Task: estimate the r2SCAN+U result for TiOF in P4₁2₁2, no. 92.
Answer: in-plane (ab) electron effective mass 2.7 mₑ and electron effective mass along c 3.2 mₑ

Q: What does r2SCAN+U give for Na₂VO₈P₂ in P2₁/c, no. 14?
A: The electron effective mass along c is 7.8 mₑ.

Q: What does r2SCAN+U give for CrZnKF₆ in P3̄1c, no. 163?
A: The in-plane (ab) electron effective mass is 16 mₑ.

Q: What does r2SCAN+U give for WCrBa₂O₆ in I4/mmm, no. 139?
A: The in-plane (ab) electron effective mass is 1.5 mₑ and the electron effective mass along c is 0.87 mₑ.

Q: What does r2SCAN+rVV10 give for AcPbO₂I in P2₁/m, no. 11?
A: The electron effective mass me* at 10° to [101] is 0.37 mₑ and the electron mass transverse to that direction is 0.76 mₑ.

Task: estimate the r²SCAN result for CuLi₂SiO₄ in I4̄2m, no. 121.
Answer: in-plane (ab) electron effective mass 11 mₑ and electron effective mass along c 18 mₑ

Q: What does r2SCAN+rVV10 give for Rb2NaGaCl6 in P-3m1?
A: The in-plane (ab) electron effective mass is 0.54 mₑ and the electron effective mass along c is 1.5 mₑ.

Task: estimate the r²SCAN result for TiCs₂O₃ in Cmcm, no. 63.
Answer: electron effective mass along c 0.62 mₑ, electron effective mass along b 3.7 mₑ and me* along a 5.7 mₑ

Task: estimate the r²SCAN result for Y3CuSiSe7 in P63.
Answer: in-plane (ab) electron effective mass 0.79 mₑ and electron effective mass along c 0.80 mₑ

Task: estimate the r2SCAN+U+rVV10 result for VInTl₂Br₆ in P1̄, no. 2.
Answer: electron effective mass at 4° from the a axis 1.5 mₑ and electron effective mass m* along a direction tilted 17° from the reciprocal axis b* 5.6 mₑ

Task: estimate the r²SCAN result for BaTeO₃ in P2₁/c, no. 14.
Answer: me* at 14° from the (100) plane normal 1.1 mₑ, electron effective mass at 14° from the c axis 1.5 mₑ and electron effective mass along b 4.6 mₑ

Q: What does r²SCAN give for Al2S3 in I41/amd?
A: The in-plane (ab) electron effective mass is 0.34 mₑ and the electron effective mass along c is 0.63 mₑ.

Q: What does r2SCAN+rVV10 give for Np₂CeK₃S₆ in C2/m, no. 12?
A: The electron effective mass along b is 0.47 mₑ, the me* along a is 0.47 mₑ and the conduction-band effective mass normal to the (001) plane is 0.76 mₑ.

Task: estimate the r2SCAN+rVV10 result for PuP₂O₆F₂ in C2/m, no. 12.
Answer: me* along a 8.5 mₑ and electron effective mass along b 17 mₑ

Task: estimate the r2SCAN+rVV10 result for CaZnAsI in R-3m.
Answer: in-plane (ab) electron effective mass 0.11 mₑ

Q: What does r2SCAN+rVV10 give for Pu₃NpRb₄S₈ in R3̄m, no. 166?
A: The in-plane (ab) electron effective mass is 8.8 mₑ.

Q: What does r2SCAN+rVV10 give for Rb2SrNpS4 in P2/m?
A: The electron effective mass along b is 5.1 mₑ and the electron effective mass at 3° from the a axis is 10 mₑ.

Task: estimate the r²SCAN result for CdGaSbO5 in C2/c.
Answer: me* at 9° from the (100) plane normal 0.25 mₑ, electron effective mass along b 0.26 mₑ and electron effective mass at 9° from the c axis 0.29 mₑ

Q: What does r2SCAN+rVV10 give for CuCaRbCl₄ in P2₁/m, no. 11?
A: The electron effective mass at 5° from the c axis is 0.40 mₑ, the electron effective mass along b is 0.45 mₑ and the me* at 5° from the (100) plane normal is 0.53 mₑ.

Task: estimate the r2SCAN+U result for MnPO₄ in C2/c, no. 15.
Answer: electron effective mass along b 0.82 mₑ, electron effective mass me* at 3° to [101] 1.0 mₑ and electron effective mass me* at 9° to [101̄] 6.6 mₑ

Task: estimate the r2SCAN+U+rVV10 result for Fe₂SbCl₈ in C2/m, no. 12.
Answer: electron effective mass at 27° from the c axis 2.3 mₑ, electron effective mass along b 5.0 mₑ and electron effective mass me* at 6° to [101] 13 mₑ

Q: What does r²SCAN give for BaTiV2O8 in C2/m?
A: The electron effective mass along b is 0.71 mₑ, the me* at 2° from the (100) plane normal is 1.2 mₑ and the electron effective mass at 2° from the c axis is 6.6 mₑ.

Q: What does r²SCAN give for Sr2ScO3Cl in P4/nmm?
A: The in-plane (ab) electron effective mass is 0.44 mₑ and the electron effective mass along c is 2.4 mₑ.

Task: estimate the r2SCAN+rVV10 result for PmTl₃Se₃ in P2₁/m, no. 11.
Answer: electron effective mass along b 0.25 mₑ, electron effective mass at 16° from the normal to the ab plane 0.29 mₑ and electron effective mass at 16° from the a axis 0.58 mₑ